First-principles data

Within r²SCAN, HfTa2Co9 [R-3m, rhombohedral] is found to have a site-projected magnetic moment of Hf of -0.31 Bohr magnetons.